compound & symmetry & case & method & remark & surface formation energy [J/m^2] \\
\hline
Cu2 Sc1 Y1(110) surface & P4/mmm & slab thickness = 9.4 Å & HSE & doubtful: it includes the strain energy of another functional's geometry & 1.17 \\
BaFeO6I & P312 & (11-20) surface, 7.9 Å film & HSE & not the ground state & 1.26 \\